Within PBEsol, the CsCl-type RuAl(110)–O–CsCl-type RuAl(110) junction with 28.6 O atoms per nm² (bottom-to-top order, close-packed directions parallel) (remark: the same calculation in r2SCAN missed its lab check; an idealized interface; the parted faces rebuild; a lower structure may exist) is found to have a work of separation (at the weakest cut) of 2.48 J/m².
the Σ33 (225)[1-10] symmetric tilt grain boundary in fcc Ag was studied in r²SCAN (remark: not checked against measurements; a lower structure may exist; the work of separation may be too high; may not be converged; may depend on the cell's size), where its work of separation equals 1.77 J/m².
the Σ3 (11-1)/(-1-15)[1-10] asymmetric tilt grain boundary in CsCl-type NiAl was studied in PBEsol (remark: not checked against measurements), where its work of separation equals 4.10 J/m².
Within r²SCAN, the fcc Cu(111) junction with an N areal density of 7.5 × 10¹⁸ m⁻² between the two Cu leads (layers from bottom to top, close-packed rows in parallel, the two leads related by a twin) (remark: this method missed its lab check; an idealized interface; the parted faces rebuild; a lower structure may exist) is found to have a work of separation (at the weakest cut) of 2.31 J/m².
the Σ37 (750)[001] symmetric tilt grain boundary in fcc Rh was studied in r²SCAN (remark: not checked against measurements), where its work of separation equals 3.96 J/m².
Within RPBE, the Σ13(320)[001] STGB in bcc Mo (remark: not checked against measurements) is found to have a work of separation of 3.99 J/m².
the (221)[1-10] symmetric tilt grain boundary in C11b MoSi2 was studied in RPBE (remark: not checked against measurements), where its work of separation equals 2.67 J/m².
Within r²SCAN, the (325̄4) twin boundary of TaN in its WC-type structure (remark: not checked against measurements) is found to have a work of separation of 3.54 J/m².
Within RPBE, the Σ17 (223)[1-10] symmetric tilt grain boundary in fcc Ir (remark: not checked against measurements) is found to have a work of separation of 3.45 J/m².
Within r²SCAN, the Σ53 (6-41)[11-2] symmetric tilt grain boundary in diamond-cubic Si (remark: not checked against measurements; may depend on the cell's size) is found to have a work of separation of 2.87 J/m².
the (314̄1) twin–matrix interface in WC-type WC was studied in r²SCAN (remark: not checked against measurements), where its work of separation equals 4.74 J/m².
Within r²SCAN, the Σ29 [112̄](423) STGB in FCC Al (remark: not checked against measurements) is found to have a work of separation of 1.51 J/m².